Calculated properties

transition-state theory on RPBE//r2SCAN+rVV10 gives the reaction O-Ni(dmap)* + H2O → O-Ni(OH)* + Hdmap (co-reactant's ligand exchange; following O-H* + Ni(dmap)2 → O-Ni(dmap)* + Hdmap; the grafted Ni is bonded to one O of the surface; dmap = 1-dimethylamino-2-propoxo) on α-cristobalite SiO₂(101) surface with a single-silanol density of 4.9 nm⁻² (in-plane supercell area 1.63 nm²) (remark: r2SCAN+rVV10 missed its lab check on barriers; a higher saddle may lie on the way; the products lie above the transition state; the reference surface isn't in its lowest form; the reference surface relaxed to a lower form) a log10 of the rate constant in s⁻¹ from the adsorbed state at 300 °C of 7.8 and a log10 of the rate constant in s⁻¹ from the adsorbed state at 400 °C of 8.5.
transition-state theory on HSE06-D3(BJ)//r2SCAN+rVV10 with a ωB97M-V cluster correction predicts that the etch step (*Si)Ge(OH)3 + H2O(g) + H2O(g) → *SiH + Ge(OH)4(g) + H2O(g) (H2O breaking the last Ge-Si back bond, with a second H2O as the proton's relay; once the site has reacted with 2 H2O) on hydrogen-passivated Si₀.₅Ge₀.₅(100)-2×1 surface with a single H bonded to every dimer atom (four-coordinate Ge site, Ge-O = 1.78/1.79/1.80 Å and Ge-Si = 2.39 Å in the initial state, 2.39 Å bond dissociates, 1.22 nm² periodic cell) (remark: r2SCAN+rVV10 missed its lab check on barriers; a lower path may exist; one random arrangement of the alloy) has a log10 of the rate constant in s⁻¹ for reaction from the adsorbed state at 25 °C of -22.6, a log10 of the rate constant in s⁻¹ for reaction from the adsorbed state at 250 °C of -7.7 and a log10 of the rate constant in s⁻¹ for reaction from the adsorbed state at 600 °C of 0.2.
transition-state theory on HSE06-D3(BJ)//r2SCAN+rVV10 gives the reaction CH3* → CH2* + H* (decomposition of an adsorbed fragment; the group's H moves to a surface P atom that is three or more bonds from its site, and its C atom bonds to a surface Ga atom that is two bonds from its site) at two bonded surface atoms (Ga-CH3 and P-H) on otherwise clean GaP(110) surface (A_cell = 1.25 nm²) (remark: r2SCAN+rVV10 missed its lab check on barriers) a common logarithm of the barrier-crossing rate coefficient in s⁻¹ at 400 °C of -10.0, a common logarithm of the barrier-crossing rate coefficient in s⁻¹ at 550 °C of -5.9 and a common logarithm of the barrier-crossing rate coefficient in s⁻¹ at 700 °C of -3.1.
transition-state theory on r2SCAN+rVV10 predicts that the reaction GeH3C4H9(g) → GeH2C4H9* + H* (dissociative adsorption) at the two atoms of one dimer (bare Ge and bare Ge) on H-terminated Ge(001)-(2×1) except at the reaction site (in-plane supercell area 2.56 nm²) (remark: this method missed its lab check on barriers) has a log10 of the rate constant in s⁻¹ from the adsorbed state at 300 °C of 8.2, a log10 of the rate constant in s⁻¹ from the adsorbed state at 400 °C of 8.8 and a log10 of the rate constant in s⁻¹ from the adsorbed state at 500 °C of 9.2.
transition-state theory on RPBE//r2SCAN+rVV10 gives the etch step *WO + *Cl → WOCl(g) (the W is an adatom, and takes Cl from the terrace) on (110) surface of tungsten carrying 0.9 Cl per nm² on the terrace (1.13 nm² slab cell) (remark: not checked against measurements; a higher saddle may lie on the way; the products lie above the transition state; the saddle may be that of another motion) a log10 of the first-order rate constant k (s⁻¹) for crossing the barrier at 25 °C of 10.4, a log10 of the first-order rate constant k (s⁻¹) for crossing the barrier at 250 °C of 11.4 and a log10 of the first-order rate constant k (s⁻¹) for crossing the barrier at 600 °C of 12.0.
transition-state theory on r2SCAN+rVV10 predicts that the ligand transfer F* + HCOOH → HCOO* + HF, which hands HCOO to a top Al atom (originally bonded to 4 F and 2 O) on amorphous-state AlOF (1.39 nm² slab cell) (remark: this method missed its lab check on barriers; a higher saddle may lie on the way; one site of one small amorphous model; other bonds change too; the barrier may be largely the molecule's release from another site; the products lie above the transition state; the starting site has a lower form) has a log10 of the rate constant (s⁻¹) from the adsorbed state at 150 °C of -13.2, a log10 of the rate constant (s⁻¹) from the adsorbed state at 250 °C of -8.2 and a log10 of the rate constant (s⁻¹) from the adsorbed state at 350 °C of -4.9.
transition-state theory on HSE06-D3(BJ)//r2SCAN+rVV10 gives the reaction AsH2C(CH3)3(g) → AsHC(CH3)3* + H* (dissociative adsorption; AsHC(CH3)3 goes to the In atom and H to the As atom) at two bonded surface atoms (bare In and bare As) on clean InAs(110) (1.57 nm² cell) (remark: r2SCAN+rVV10 missed its lab check on barriers) a log10 of the rate constant in s⁻¹ from the adsorbed state at 400 °C of 3.5, a log10 of the rate constant in s⁻¹ from the adsorbed state at 550 °C of 5.2 and a log10 of the rate constant in s⁻¹ from the adsorbed state at 700 °C of 6.4.
transition-state theory on HSE06-D3(BJ)//r2SCAN+rVV10 predicts that the reaction Si-N-H* + BCl3 → Si-N-BCl2* + HCl (next cycle's ligand exchange; following N-H* + SiCl4 → N-SiCl3* + HCl and then N-SiCl3* + NH3 → N-SiCl2(NH2)* + HCl and then N-SiCl2(NH2)* + NH3 → N-SiCl(NH2)2* + HCl and then N-SiCl(NH2)2* + NH3 → N-Si(NH2)3* + HCl; the grafted Si is bonded to one NH of the surface) on β-Si₃N₄(0001) functionalized with 6.0 NH₂ and 6.0 NH per square nanometer (A_cell = 1.50 nm²) (remark: r2SCAN+rVV10 missed its lab check on barriers; the products lie above the transition state) has a log10 of the rate constant (s⁻¹) for reaction from the adsorbed state at 100 °C of -0.5, a log10 of the rate constant (s⁻¹) for reaction from the adsorbed state at 200 °C of 2.4, a log10 of the rate constant (s⁻¹) for reaction from the adsorbed state at 300 °C of 4.3 and a log10 of the rate constant (s⁻¹) for reaction from the adsorbed state at 400 °C of 5.6.
transition-state theory on rev-vdW-DF2//r2SCAN+rVV10 gives the reaction NH3 → NH2* + H* (dissociative adsorption) on clean Al(111) (in-plane supercell area 1.10 nm²) (remark: r2SCAN+rVV10 missed its lab check on barriers) a log10 of the rate constant in s⁻¹ from the adsorbed state at 300 °C of 3.5 and a log10 of the rate constant in s⁻¹ from the adsorbed state at 400 °C of 4.9.
transition-state theory on r2SCAN+rVV10 predicts that the reaction Si-H* + Co(iPr-amd)2 → Si-Co(iPr-amd)* + HiPr-amd (ligand exchange on a hydrogen-ended surface; iPr-amd = N,N'-diisopropylacetamidinato) on Si(100) (2×1) surface with two H per dimer, one on each dimer atom (in-plane supercell area 1.18 nm²) (remark: not checked against measurements; crowded by its periodic images; the products lie above the transition state) has a log10 of the rate constant in s⁻¹ from the adsorbed state at 100 °C of 5.4, a log10 of the rate constant in s⁻¹ from the adsorbed state at 200 °C of 7.1, a log10 of the rate constant in s⁻¹ from the adsorbed state at 300 °C of 8.1 and a log10 of the rate constant in s⁻¹ from the adsorbed state at 400 °C of 8.9.
transition-state theory on r2SCAN+rVV10 predicts that the reaction O-H* + TiI4 → O-TiI3* + HI (first ligand exchange) on hydroxylated monoclinic HfO₂ (1̄11) with terminal and bridging OH densities of 2.3 and 2.3 nm⁻² respectively (A_cell = 1.31 nm²) (remark: this method missed its lab check on barriers; a lower path may exist) has a log10 of the rate constant of crossing the barrier from an intermediate in s⁻¹, 100 °C of 1.6, a log10 of the rate constant of crossing the barrier from an intermediate in s⁻¹, 200 °C of 4.0, a log10 of the rate constant of crossing the barrier from an intermediate in s⁻¹, 300 °C of 5.6 and a log10 of the rate constant of crossing the barrier from an intermediate in s⁻¹, 400 °C of 6.7.
transition-state theory on ωB97M-V//r2SCAN+rVV10 gives the reaction N-H* + N-Ga(NH2)2* → (N)2Ga(NH2)* + NH3 (condensation; following N-H* + GaMe3 → N-GaMe2* + CH4 and then N-GaMe2* + NH3 → N-GaMe(NH2)* + CH4 and then N-GaMe(NH2)* + NH3 → N-Ga(NH2)2* + CH4; the grafted Ga is bonded to one N and one NH2 of the surface) on AlN(10-10), with one NH2 on each top Al and one H on each top N (0.93 nm² cell) (remark: not checked against measurements; the products lie above the transition state) a base-10 logarithm of the barrier-crossing rate constant in s⁻¹ at 100 °C of 0.4, a base-10 logarithm of the barrier-crossing rate constant in s⁻¹ at 200 °C of 3.0, a base-10 logarithm of the barrier-crossing rate constant in s⁻¹ at 300 °C of 4.6 and a base-10 logarithm of the barrier-crossing rate constant in s⁻¹ at 400 °C of 5.8.